{"formula": "bixbyite diindium trioxide", "case": "Mg_In defect, In position of site symmetry C2, defect charge +1, defect density 1E20/cm³, electron-phonon scattering not included", "xc": "r2SCAN + T-matrix and Boltzmann transport", "remark": "this method missed its lab check on dopants that give free carriers; the defect's scattering is probably a little low", "lattice thermal conductivity at 300 K (with only the defect's force-constant change) [W/(m K)]": 11.6}
{"formula": "two-atom system of uncharged Li and W in free space", "case": "lowest state found, referenced to the free atoms", "xc": "scalar-relativistic r2SCAN", "remark": "not checked against measurements; lacks spin-orbit coupling, which matters here", "interaction energy (0.7 Å apart) [eV]": 122.9, "interaction energy (0.8 Å apart) [eV]": 75.82, "interaction energy (0.9 Å apart) [eV]": 47.44, "interaction energy (1 Å apart) [eV]": 29.98, "interaction energy (1.1 Å apart) [eV]": 19.27, "interaction energy (1.2 Å apart) [eV]": 12.75}
{"formula": "scandium trialuminide", "sg": "No. 221", "case": "molybdenum on a scandium site at a coherent twin boundary (CTB) on (111), mirror twin", "xc": "RPBE on rescaled r2SCAN geometries (VASP)", "remark": "not checked against measurements; the reference site may not be converged", "segregation energy (on the site nearest the fault plane, negative if bound) [eV]": 0.004, "segregation energy (on the lowest site near the fault, negative if bound) [eV]": -0.101}
{"formula": "otherwise H-passivated Ge(001)-2×1 surface", "case": "reaction PH3(g) → PH2* + H* (dissociative adsorption) at the two atoms of one dimer (bare Ge and bare Ge), 2.56 nm² supercell", "xc": "r2SCAN+rVV10", "remark": "not checked against measurements", "adsorption energy before reaction (negative if bound) [eV]": -0.96, "reaction energy (from the separated reactants to the product) [eV]": -1.73}
{"formula": "gallium mononitride", "sg": "No. 186", "case": "ordered alloy formed by replacing 1 out of every 8 Ga atoms with Fe, hexagonal wurtzite, P3m1-symmetric Ga7FeN8 cell with no net charge, stretched along [0001], free of lateral and shear stress", "xc": "GGA-PBEsol", "true tensile stress (at 1% tensile strain) [GPa]": 3.16, "true tensile stress (at 2.5% tensile strain) [GPa]": 7.92, "true tensile stress (at 5% tensile strain) [GPa]": 15.7, "true tensile stress (at 7.5% tensile strain) [GPa]": 22.6, "true tensile stress (at 10% tensile strain) [GPa]": 28.4, "true tensile stress (at 12.5% tensile strain) [GPa]": 32.4}
{"formula": "aqueous half-reaction [Ge(OH)3(H2O)2]⁺ + 2 H⁺ + 2 e⁻ ⇌ [Ge(OH)(H2O)3]⁺ + H2O", "xc": "PBE0-D3(BJ)/SMD//B3LYP-D4 with no outer waters", "remark": "the same calculation in ωB97M-V/SMD missed its lab check; the method's mean absolute error on like measurements is 0.38 V", "standard reduction potential vs SHE [V]": -0.11}
{"formula": "La-doped wurtzite Zn0.67Mg0.33O with La on 8.33% of cation sites and charge-compensating vacancies on 4.17% of cation sites", "case": "relaxed lattice parameters and positions (zero stress), one Zn26Mg16La4O48 SQS, no configurational averaging", "xc": "LDA", "remark": "not checked against measurements", "longitudinal sound speed along c at open circuit [km/s]": 6.22}
{"formula": "N at the Σ3 (112)[1-10] symmetric tilt grain boundary in fcc Rh", "case": "1.41 solute atoms per nm²", "xc": "r²SCAN", "remark": "this method missed its lab check", "segregation energy from its most stable site in bulk Rh (negative if bound) (most stable site) [eV]": -0.79}